With r2SCAN+rVV10, we obtain for AuK2Sb (Cmcm) a K-projected mean phonon frequency of 101 cm^-1, an Au-projected mean phonon frequency of 61 cm^-1 and a Sb-projected mean phonon frequency of 106 cm^-1. With r2SCAN+U, we obtain for weberite-type FeZnAg2F7 an Ag-projected mean phonon frequency of 76 cm^-1, a Zn-projected mean phonon frequency of 189 cm^-1, a Fe-projected mean phonon frequency of 282 cm^-1 and a F-projected mean phonon frequency of 267 cm^-1. With r2SCAN meta-GGA, we obtain for Ni4MgPr (F-43m) a Pr-projected mean phonon frequency of 124 cm^-1, a Mg-projected mean phonon frequency of 222 cm^-1 and a Ni-projected mean phonon frequency of 170 cm^-1. With r2SCAN meta-GGA, we obtain for Cu2CdSnS4 (CCdTS) (Pmn2_1) a Cu-projected mean phonon frequency of 110 cm^-1, a Cd-projected mean phonon frequency of 97 cm^-1, a Sn-projected mean phonon frequency of 141 cm^-1 and a S-projected mean phonon frequency of 257 cm^-1. Calculations on KCoPO4·H2O (Pc) with r2SCAN+U yield a K-projected mean phonon frequency of 125 cm^-1, a Co-projected mean phonon frequency of 201 cm^-1, a H-projected mean phonon frequency of 1707 cm^-1, a P-projected mean phonon frequency of 632 cm^-1 and an O-projected mean phonon frequency of 473 cm^-1. Calculations on Zr2SeS3 (C2/m) with r2SCAN+rVV10 yield a Zr-projected mean phonon frequency of 152 cm^-1, a Se-projected mean phonon frequency of 150 cm^-1 and a S-projected mean phonon frequency of 249 cm^-1. With r2SCAN meta-GGA, we obtain for Ru3W (Pmmn) a W-projected mean phonon frequency of 127 cm^-1 and a Ru-projected mean phonon frequency of 186 cm^-1. Calculations on InScMnF6 (P312) with r2SCAN+U yield a Mn-projected mean phonon frequency of 194 cm^-1, a Sc-projected mean phonon frequency of 300 cm^-1, an In-projected mean phonon frequency of 50 cm^-1 and a F-projected mean phonon frequency of 251 cm^-1.